Calculated properties

| formula | case | functional | quadrupole coupling eQVzz/h of ²⁵Mg [MHz] | net spin on the atom (in its Voronoi cell) [electrons] |
|---|---|---|---|---|
| B1 magnesium monoxide | gold incorporated on the magnesium sublattice, charge +2, spin 1/2, about D4h symmetry, nucleus: Mg with 6 O at 2.05 to 2.18 Å, 3.04 Å from the atom with the most spin, mean of 8 alike | DD-PBE0 on HSE06 geometries | 2.68 | -0.003 |